Simulation summary

crystal, space group, system, functional, remark, result
amorphous In-Ga oxide (In:Ga = 1:1), -, "O atom (bonded to 4 In; 3.03 Å from the defect) at an O vacancy (charge 0; the missing O was bonded to 3 In and 1 Ga; nearest metals Ga at 1.8 Å, In at 1.8 Å, In at 2.2 Å, In at 2.5 Å and Ga at 3.3 Å)", LAK on r²SCAN geometries, such values missed their lab check; a learned potential made the glass, ¹⁷O quadrupole coupling constant (C_Q) 4.42 MHz
3C-SiC (F-43m) with Te on 3.12% of the Si sites (1.5×10²¹ cm⁻³), -, "periodic array of neutral dopants, at the undoped r2SCAN lattice, site symmetry -43m, no spin-orbit coupling", HSE06 on r²SCAN geometries, "not checked against measurements; another form is close in energy, and other methods may prefer it", "doped-to-undoped band velocity ratio at the Fermi surface, corrected for supercell band folding 0.99; spectral weight of the band crossing EF after unfolding 86 %; Te-projected weight of the band at EF 17 %; projected weight of the undoped band on the atom to be replaced, at the Fermi surface 2.2 %"
Si(100)-(2×1) surface with every surface dimer terminated by one Cl per atom, -, "etch step (*Si)SiCl3 → *SiCl + SiCl2(g) (SiCl2 leaving; once the site has reacted with 2 HCl), surface unit cell of 1.18 nm²", RPBE//r²SCAN+rVV10, not checked against measurements; includes the strain of a crowded layer, "energy change of the surface reaction up to the adsorbed products, without desorption 0.09 eV"
film of Hf0.5Zr0.5O2 on SiO2-covered Si(001), -, "Si dangling bond (backed by two Si and one O) (charge +1; 1.0 Å into the Si from the Si/SiO2 interface at the channel's upper face; nearest its centre are Si at 0.0 Å, O at 1.6 Å and Si at 2.3 Å) in a stack", PBEsol on HSE06 geometries, atoms' shifts narrowly missed their lab check; one small model of the interface, "defect-induced Si 2p BE shift in the initial-state approximation (one atom, 0.0 Å from the defect center) 1.49 eV; defect-induced O 1s BE shift in the initial-state approximation (one atom, 1.6 Å from the defect center) 0.85 eV; defect-induced initial-state Si 2p binding-energy shift for one atom 2.3 Å from the defect center (lower-valued of 2 site types at that distance) 0.67 eV; initial-state Si 2p BE shift due to the defect for the atom with the higher of 2 distinct values 2.3 Å from its center 0.73 eV; defect-induced Si 2p BE shift in the initial-state approximation (one atom, 3.1 Å from the defect center) 0.38 eV; defect-induced Si 2p BE shift in the initial-state approximation (one atom, 3.2 Å from the defect center) 0.49 eV"
one excess H2O in molecular or dissociated (2 OH) form in a-InGaZnO4 with its density lowered to 5.24 g/cm³, -, "at a site beside a void where it rests at charge 0 as two hydroxyls, with O bonded to Zn at 1.99 Å, Zn at 2.04 Å, In at 2.25 Å, and O bonded to Zn at 2.02 Å, In at 2.18 Å", r2SCAN, "a learned potential made the glass; not checked against measurements, and a related check on crystals missed; one site in one model", dissociation energy ΔE_diss (intact molecule → two hydroxyls) -0.06 eV
HCO adsorbed on Rh(111) precovered with 6.0 Cl per nm², -, 1.01 nm² cell, rev-vdW-DF2, -, net atoms-in-molecules (AIM) charge of the adsorbate -0.32 e; Δφ on adsorption 0.04 eV; highest harmonic vibrational frequency of the adsorbate 2893 cm-1
Al-terminated θ-CuAl2(110) / 6 atomic planes of rock-salt TiN(001) / Al-terminated θ-CuAl2(110) junction, -, "stack listed bottom to top, 5:12:5 surface unit cells, maximum strain 2.8%, twist between close-packed rows of successive crystals 16° then 16°", r²SCAN + Landauer transport, this method missed its lab check on sharp joins of pure metals; an idealized interface; may not be converged; a lower structure may exist, areal resistance 3.40 fΩ m²; mean electron reflection probability 75.2 %; Landauer–Büttiker conductance per unit area 0.2212 ×10¹⁵ S/m²
dissociation of adsorbed SiI2 into SiI* and I* on Si-terminated NbSi2(10-12), -, -, optB88-vdW//rev-vdW-DF2, not checked against measurements; the surface itself rearranges; a pose with a barely broken bond is lower, "reaction energy relative to isolated adsorbed species, without coadsorbate interactions -0.92 eV"
polar Pca2₁ phase of Hf0.5Zr0.5O2 with 6.25 cat.% V and N on 3.12% of anion sites, -, "cell relaxed to zero stress, single Hf15Zr15V2O62N2 SQS, lowest-energy polarization inversion path found with no imposed uniformity, 32 f.u.", HSE06 on r²SCAN+rVV10 geometries, -, calculated energy gap (at the transition state) 3.90 eV
paired Sc_Al substituents at the 180° DW on (10-10) in wz-AlN, -, "zigzag IDB* with a defect of charge 0 per 93 Å² of wall, located at (0.333, 0.667, 0) and (-0.667, -0.333, 0) in non-polar parent coordinates", r²SCAN+rVV10, -, "shortest bond length of Sc at its most favorable position at the domain wall 2.02 Å; Bader partial charge of the scandium atom at its most favorable site at the domain wall 1.87 e; minimum bond length at Sc in the domain where the defect is lowest in energy 2.02 Å; QB(Sc), lower-energy domain 1.87 e"
TaRuP, "Pnma, no. 62", "geometry optimized at the r²SCAN level, axis convention b < a < c", LAK, -, "ρ₀λ product along a (constant mean free path approximation) 36.3 ×10⁻¹⁶ Ω m²; product of bulk resistivity and electron mean free path for current along b, with constant mean free path 33.3 ×10⁻¹⁶ Ω m²; ρλ along the c axis at constant λ 63.5 ×10⁻¹⁶ Ω m²; ρ·λ (constant-MFP model, with ρ taken as 3/Tr σ) 40.9 ×10⁻¹⁶ Ω m²"
wurtzite AlN doped with 25% Sc on the cation sites, -, "film orientation (0001), -2% biaxial strain, Al36Sc12N48 simulation cell, one quasi-random structure", r2SCAN, not checked against measurements, lattice parameter a 3.159 Å; lattice parameter c 5.105 Å